Computed values

With harmonic transition-state theory on rev-vdW-DF2, we obtain for the step in which adsorbed Mo(CH$_2$CHCH$_2$) and adsorbed O react to give adsorbed Mo(CH$_2$CCH$_2$) and adsorbed OH on Mo(321) (remark: this method missed its lab check on barriers) a 200 °C forward rate constant per site at unit coverages, log10(k/s⁻¹) of -2.0, a 300 °C forward rate constant per site at unit coverages, log10(k/s⁻¹) of 0.6, a 400 °C forward rate constant per site at unit coverages, log10(k/s⁻¹) of 2.5 and a log10 of the backward rate constant in site⁻¹ s⁻¹ at 300 °C and unit coverages of 5.3.
Calculations on cyclo[C(C)CHCHCHCH](ads) + O(ads) → cyclo[C(C)CCHCHCH](ads) + OH(ads) on Ru(0001) with harmonic transition-state theory on rev-vdW-DF2 (remark: this method missed its lab check on barriers) yield a 200 °C forward rate constant per site at unit coverages, log10(k/s⁻¹) of -4.7, a 300 °C forward rate constant per site at unit coverages, log10(k/s⁻¹) of -1.5, a 400 °C forward rate constant per site at unit coverages, log10(k/s⁻¹) of 0.7 and a log10 of the backward rate constant in site⁻¹ s⁻¹ at 300 °C and unit coverages of 6.4.
With harmonic transition-state theory on optB88-vdW//rev-vdW-DF2, we obtain for the reaction CHCHCCH* → CHCHC* + CH* on Rh(211) (remark: the same calculation in rev-vdW-DF2 missed its lab check on barriers) a lg(k$_{fwd}$/s⁻¹) at 200 °C of 6.3, a lg(k$_{fwd}$/s⁻¹) at 300 °C of 7.4, a lg(k$_{fwd}$/s⁻¹) at 400 °C of 8.2 and a log10 of the backward rate constant in site⁻¹ s⁻¹ at 300 °C and unit coverages of 2.4.
Calculations on the formation of C5H5* and SiCl* from cyclo[CH(SiCl)CHCHCHCH]* on PtSi(011) with Si termination (lattice constants b < a < c) with harmonic transition-state theory on rev-vdW-DF2 (remark: this method missed its lab check on barriers) yield a lg(k$_{fwd}$/s⁻¹) at 200 °C of 6.3, a lg(k$_{fwd}$/s⁻¹) at 300 °C of 7.6, a lg(k$_{fwd}$/s⁻¹) at 400 °C of 8.6 and a log10 of the backward rate constant in site⁻¹ s⁻¹ at 300 °C and unit coverages of 10.1.